aluminum antimonate (AlSbO4) [P-42_1m] was studied in the Wannier-Mott model (on r2SCAN's masses and permittivity), where its Wannier-Mott exciton binding energy equals 0.270 eV and its Wannier-Mott exciton radius equals 7.2 Å. Within the Wannier-Mott model (on r2SCAN's masses and permittivity), K2TlInS4 [I-42m] is found to have a Wannier-Mott exciton binding energy of 0.161 eV and a Wannier-Mott exciton radius of 9.1 Å. LN-type zinc metastannate was studied in the Wannier-Mott model (on r2SCAN's masses and permittivity), where its Wannier-Mott exciton binding energy equals 0.151 eV and its Wannier-Mott exciton radius equals 11.1 Å. B1 potassium hydride was studied in the Wannier-Mott model (on r2SCAN's masses and permittivity), where its Wannier-Mott exciton binding energy equals 0.705 eV and its Wannier-Mott exciton radius equals 3.9 Å. Within the Wannier-Mott model (on r2SCAN's masses and permittivity), Li2TlGaS4 [I-4] is found to have a Wannier-Mott exciton binding energy of 0.116 eV and a Wannier-Mott exciton radius of 11.9 Å. Within the Wannier-Mott model (on r2SCAN's masses and permittivity), germanium disulfide-II is found to have a Wannier-Mott exciton binding energy of 0.258 eV and a Wannier-Mott exciton radius of 5.1 Å.